{"compound": "ReO3", "space_group": "P6322", "system": "V substituting for Re, under +1.5% of biaxial strain in the (0001) plane, 1 in 6", "method": "PBEsol", "electronic DOS in a window of about ±0.4 eV centered on the Fermi energy [states/eV per atom]": 0.264}
{"compound": "Ni6In2BiSb", "space_group": "Pmm2, No. 25", "method": "LDA", "electronic DOS in a window of about ±0.4 eV centered on the Fermi energy [states/eV per atom]": 0.604}
{"compound": "lithium iron arsenide (LiFeAs)", "space_group": "P4/nmm, No. 129", "system": "neutral arsenic-site vacancy (V_As), periodic cell with 24 atoms", "method": "SCAN", "electronic DOS in a window of about ±0.4 eV centered on the Fermi energy [states/eV per atom]": 0.567, "spin polarization ratio near the Fermi energy [%]": -13.38, "total magnetization of the cell [Bohr magnetons]": 19.7, "maximum site-projected spin moment [Bohr magnetons]": 2.719}
{"compound": "ordered Al0.75In0.25", "space_group": "R-3m, No. 166", "system": "neutral aluminum-site vacancy (V_Al), 36-atom supercell at -1.5% (111) epitaxial strain", "method": "r²SCAN", "electronic DOS in a window of about ±0.4 eV centered on the Fermi energy [states/eV per atom]": 0.412}
{"compound": "ordered Hf0.5Zr1.5NbN3", "space_group": "P-6m2, No. 187", "system": "tin atom occupying a zirconium lattice site (Sn_Zr) (site 1 of 2), doped with 16.7% tin", "method": "rev-vdW-DF2", "electronic DOS in a window of about ±0.4 eV centered on the Fermi energy [states/eV per atom]": 0.323}
{"compound": "W3Ge2Si4", "space_group": "Fmm2, No. 42", "method": "r²SCAN", "electronic DOS in a window of about ±0.4 eV centered on the Fermi energy [states/eV per atom]": 0.129}
{"compound": "ScTaGe4", "space_group": "F222, No. 22", "method": "r²SCAN", "electronic DOS in a window of about ±0.4 eV centered on the Fermi energy [states/eV per atom]": 0.336}
{"compound": "ordered Mo0.25W0.75Te2", "space_group": "Pm, No. 6", "system": "neutral tellurium-site vacancy (V_Te) (site 3 of 8), periodic cell with 24 atoms", "method": "optB88-vdW", "electronic DOS in a window of about ±0.4 eV centered on the Fermi energy [states/eV per atom]": 0.390}
{"compound": "PdAu", "space_group": "R-3m, No. 166", "system": "neutral gold-site vacancy (V_Au), +0.8% equibiaxial strain in (0001) ∥ cubic {111}, supercell size: 32 atoms", "method": "PBEsol", "electronic DOS in a window of about ±0.4 eV centered on the Fermi energy [states/eV per atom]": 0.720}
{"compound": "HfTa2C3", "space_group": "P-3m1, No. 164", "method": "PBEsol", "electronic DOS in a window of about ±0.4 eV centered on the Fermi energy [states/eV per atom]": 0.279}
{"compound": "Sr2Pd2In", "space_group": "C2/c, No. 15", "method": "SCAN", "electronic DOS in a window of about ±0.4 eV centered on the Fermi energy [states/eV per atom]": 0.430}
{"compound": "HfMoN2", "space_group": "P-6, No. 174", "system": "zirconium atom occupying a hafnium lattice site (Zr_Hf) (3-fold site), doped with 16.7% zirconium", "method": "rSCAN", "electronic DOS in a window of about ±0.4 eV centered on the Fermi energy [states/eV per atom]": 0.198}
{"compound": "BaMg2Tl", "space_group": "Fm-3m, No. 225", "method": "r²SCAN", "electronic DOS in a window of about ±0.4 eV centered on the Fermi energy [states/eV per atom]": 0.387}
{"compound": "tantalum carbide (TaC)", "space_group": "P63mc, No. 186", "method": "r²SCAN", "electronic DOS in a window of about ±0.4 eV centered on the Fermi energy [states/eV per atom]": 0.339}
{"compound": "Ta3Nb3CN5", "space_group": "P4mm", "system": "Se substituting for N (site 4 of 5), 10% Se", "method": "PBE", "electronic DOS in a window of about ±0.4 eV centered on the Fermi energy [states/eV per atom]": 0.412}
{"compound": "ordered Sn0.375Si0.125Ge0.5", "space_group": "P-43m, No. 215", "method": "RPBE", "electronic DOS in a window of about ±0.4 eV centered on the Fermi energy [states/eV per atom]": 0.046}